DFT results

Compound; Space group; Method; Remark; Result
GeHfO8Sn2; P2/m, #10; N12; -; theoretical band-gap energy 1.82 eV
Cu3Ti; P4/mmm, #123; PBEsol+SOC; doubtful; theoretical band-gap energy 0.00 eV
Mg2Na2PSb; P4mm, #99; BLYP; doubtful; "average electronic part of the relative permittivity 8.063; long-wavelength index of refraction (isotropic average) 2.840"
C2NbW2Zr; Pm, #6; DFT-r2SCAN; -; "calculated density 11.54 g/cm³; mean nearest-neighbour distance 2.137 Å; length of lattice vector a 4.912 Å; b lattice parameter 3.135 Å; unit-cell edge length c 5.383 Å; β (conventional cell) 91.17 °"